{"compound": "surface-hydroxylated α-Al₂O₃(0001) with bridge-bonded OH at an areal density of 15.3 nm⁻²", "system": "band of the bend of CH bonded to two C and Ru (mixed with the C-C stretch of CH bonded to two C and Ru; the 3rd highest in wavenumber of 5 such; 2 modes per cell) at the reacting site after the step O-H* + RuCp2 → O-Ru(C5H5)* + CpH, 1.4 nm² supercell", "method": "rev-vdW-DF2", "remark": "not checked against measurements; the product may have lower forms", "absolute IR intensity A per cell (E-field perpendicular to the surface) [km/mol]": 0.3}
{"compound": "reactant complex of the gas-phase abstraction Rh(cod)Cp + F → Rh(cyclo[CH2CH2CHCHCH2CHCHCH])Cp + HF", "system": "doublet; cod: 1,5-cyclooctadiene", "method": "PW6B95-D3(BJ)//ωB97X-D3(BJ)", "remark": "not checked against measurements", "ΔH_298 with respect to the isolated reactants [kJ mol⁻¹]": -204.3}
{"compound": "reaction SiCl* → Cl* + Si* on Ru/Si-terminated CsCl-type RuSi(110) precovered with 6.2 P per nm²", "system": "0.97 nm² surface supercell", "method": "harmonic transition-state theory on r2SCAN+rVV10//rev-vdW-DF2", "remark": "the same calculation in rev-vdW-DF2 missed its lab check on clean surfaces' barriers; the barrier may be too high, as the path starts above the reactants' lowest state; the surface itself rearranges", "log₁₀ of the forward rate constant kf (s⁻¹) at 200 °C": 1.6, "log₁₀ of the forward rate constant kf (s⁻¹) at 300 °C": 3.6, "log₁₀ of the forward rate constant kf (s⁻¹) at 400 °C": 5.0}
{"compound": "SiO₂(101) (α-cristobalite, OSiMe3: 2.4 nm⁻², OH: 2.4 nm⁻²)", "system": "C atom (in COS; bonded to O and S, and to C of the surface) of reacted COS (turned into C2H3OS (with CH3 from the slab, on Si)), coverage 0.61 × 10¹⁴ cm⁻²", "method": "r2SCAN+rVV10", "remark": "one of several forms of this termination; other products may be lower", "d_C-O [Å]": 1.33, "d_C-S [Å]": 1.64, "C–C bond length to the surface [Å]": 1.49, "vertical distance above the highest heavy atom of the adsorbate-free surface [Å]": 0.1}
{"compound": "reaction of GeH₃OH with H₂O to form GeH₂(OH)₂ and H₂ in the gas phase", "method": "ωB97M-V//ωB97X-D3(BJ)", "Eckart tunneling correction factor for the highest transition state at 100 °C": 3.8, "Eckart tunneling correction factor for the highest transition state at 200 °C": 2.1, "Eckart tunneling correction factor for the highest transition state at 300 °C": 1.6, "Eckart tunneling correction factor for the highest transition state at 400 °C": 1.4}
{"compound": "Ir-doped Ti(0001) (one substitutional dopant, site 2.2 Å below the surface)", "method": "r2SCAN+rVV10 on rescaled rev-vdW-DF2 geometries", "remark": "the same calculation in rev-vdW-DF2 missed its lab check on pure metals; magnetic, but relaxed without spin", "substitution energy of Ir for Ti relative to bulk Ir and bulk Ti [eV]": -1.52, "energy of the impurity at this site relative to the same kind of site 4.5 Å deep (negative means more stable here) [eV]": 0.03}
{"compound": "zinc-blende InP", "space_group": "F-43m", "system": "Au on In's site, charge -2, atom: P with 1 Au at 2.42 Å and 3 In at 2.52 Å, 2.4 Å from the defect", "method": "HSE06 ΔSCF on r2SCAN geometries", "remark": "such values missed their lab check, which had only other elements; one k-point can split like atoms by about 0.3 eV", "ΔBE(P 2p) vs. defect-free bulk [eV]": -0.71}
{"compound": "SiO₂ on Si₀.₅Ge₀.₅(001) pseudomorphic to Si", "system": "Si dangling bond (backed by two Si and one Ge, a centre of the Pb family) near the interface, 0.9 Å into the Si0.5Ge0.5 from interface 1, total charge 0, reaction: Si• + HCl → Si-Cl + H", "method": "r²SCAN", "remark": "one path at one site in one model; the released atom ends up bonded, not free; the products have a lower arrangement; not checked against measurements", "EFS relative to neutral DB + HCl(g) [eV]": -0.03}